First-principles data

rev-vdW-DF2 predicts that an ultrathin sheet of scacchite (Cl₂Mn) (space group R3̄m) (N = 3 layers) (remark: not the ground state) has a magnetic moment of 1.67 μB/atom.
LDA gives AlAsMn₂ (space group P2₁) a magnetic moment of 0.92 μB/atom.
GGA-PBEsol gives the (100) surface of rutile MnO₂ (film 11.1 angstroms in thickness) (remark: not the ground state) a magnetic moment of 1.00 μB/atom.
GGA-PBEsol predicts that the (100) surface of Co₄Fe (space group C2/m) (film 3.6 angstroms in thickness) has a magnetic moment of 1.94 μB/atom.